At the DFT-r2SCAN level, MgS2(11-20) [#166] (7.9 Å thick film) (remark: doubtful: it includes the strain energy of another functional's geometry) shows a surface energy of 0.66 J m-2.

According to DFT-PBEsol, the (010) surface of SiGe2N4 [P21/m] (7.6 Å film) has a surface energy of 2.36 J m-2.

At the r2SCAN+rVV10 level, ordered PtGe0.25Si0.75 [#6] shows an electronic DOS in a window of about ±0.4 eV centered on the Fermi energy of 0.238 states/eV per atom.

According to PBE+D3(BJ), the point defect Cl_S in Mg2SO [#123] (biaxial ε_∥ = +0.5% on (001), doping level 1/8) has a calculated largest energy gap near the Fermi level of 2.814 eV and a calculated HOMO-LUMO energy gap ΔE_HL of 0.000 eV.

According to r2SCAN+rVV10, F substituting for S (next to 3 Hf) in HfSnS2Se2 [P3m1] (1 in 8) (remark: doubtful: it includes the strain energy of another functional's geometry) has a substitution energy of -1.37 eV.

According to AM05, the point defect Au_Pb in rock-salt PbSe (substituted fraction x = 1/16) has a calculated largest energy gap near the Fermi level of 0.290 eV and a calculated HOMO-LUMO energy gap ΔE_HL of 0.000 eV. Measurements on undoped PbSe (cubic, Fm-3m) find a band gap of 0.28 eV.

At the Tersoff (force field) level, CSi3(11-20) [#156] (6.7 Å thick film) shows a surface energy of 0.91 J m-2.

At the DFT-PBE level, the (11-20) surface of CoCu [P-6m2] (6.2 Å film) shows an electronic DOS in a window of about ±0.2 eV centered on the Fermi energy of 1.079 states/eV per atom, a spin polarisation in the vicinity of the Fermi level of -71.85 % and a maximum site-projected spin moment of 1.860 μ_B.